DFT results

* AlTaO4 [F-43m]: HSE06 calculated bandgap energy 6.5 eV
* SiBN2H [P21]: HSE06 calculated minimum direct band gap 5.84 eV
* KNOF2 [Pnma]: HSE06 calculated bandgap energy 5.1 eV
* FeMoO4Cl [P4/nmm]: PBE ΔE_f -1.6 eV per atom
* FeHf(PO4)2 [C2/m]: r2SCAN+U calculated bandgap energy 3.5 eV
* antiperovskite Sr3PbN: r2SCAN total magnetic moment per atom 0.0 μB per atom
* YCo3B2 [P6/mmm]: PBE total magnetic moment per atom 0.0 μB per atom
* KNaAu3In [R3m]: r2SCAN volume 23 Å³/atom
* Lu2Cr15Al2 [R-3m]: PBE total magnetic moment per atom 0.0 μB per atom
* PaAl2 [R-3m]: PBE volume 20 Å³/atom
* Y3Bi4O8Cl5 [P4mm]: r2SCAN+rVV10 electron effective mass 0.49 mₑ
* PbBiO2Br [P4/nmm]: r2SCAN+rVV10 ΔE_f -1.3 eV per atom
* K2PtCr9S16 [P-1]: r2SCAN volume 19 Å³/atom
* elpasolite Cs2NaLaCl6 [Fm-3m]: r2SCAN bulk modulus 20 GPa
* KNaMn2O4 [Pmn21]: r2SCAN+U+rVV10 total magnetic moment per atom 0.0 μB per atom
* CsRbKP [F-43m]: AFQMC on cohesion (against r2SCAN) AFQMC correction to the cohesive energy 0.03 eV per atom
* RaCoO3 [P63/mmc]: r2SCAN+U volume 14 Å³/atom
* MnAs2 [I4/mcm]: r2SCAN density 6.64 g/cc, E_compound − E_competing phases 183 meV per atom, cohesive energy 3.10 eV per atom, DOS at E_F 0.31 per eV per atom
* CaSiN2 [I-42d]: r2SCAN calculated minimum direct band gap 4.69 eV [experiment: CaSiN2 (orthorhombic, Pbca): optical gap 4.16 eV (powder, diffuse reflection spectrum)]
* Cs2GeI6 [Fm-3m]: r2SCAN density 4.63 g/cc, E_compound − E_competing phases 49 meV per atom, cohesive energy 2.34 eV per atom
* K2W4O13 [P-1]: r2SCAN+rVV10 density 6.15 g/cc, E_compound − E_competing phases 1 meV per atom, cohesive energy 6.20 eV per atom
* Mg2NbN3 [Cmc21]: HSE06 ΔE_f -1.1 eV per atom
* Co4Ni3Pt [R-3m]: r2SCAN density 11.10 g/cc, cohesive energy 4.83 eV per atom, DOS at E_F 0.858 per eV per atom
* (PCl3)(POCl3) [P-1]: r2SCAN+D4 volume 26 Å³/atom